Calculated properties

According to r²SCAN, Sc<sub>4</sub>Ti<sub>9</sub>C<sub>11</sub> (#12) (remark: the magnetic order is undecided) has an unsigned degree of spin polarisation at E<sub>F</sub> of 31 %.